First-principles data

compound	method	result
LaAlO3–Na0.5Ag0.5SbO3 heterointerface on Na0.5Ag0.5SbO3(001)	a dielectric-dependent hybrid + spin-orbit coupling	band offset VBM(LaAlO3) − VBM(Na0.5Ag0.5SbO3) -0.443 eV; computed band gap Eg of LaAlO3 5.428 eV; computed band gap Eg of Na0.5Ag0.5SbO3 1.638 eV
Ti3Al(0001)/TeO3(0001) interface	r2SCAN+rVV10	shortest film–substrate distance 1.63 angstrom; interface dipole -2.97 eV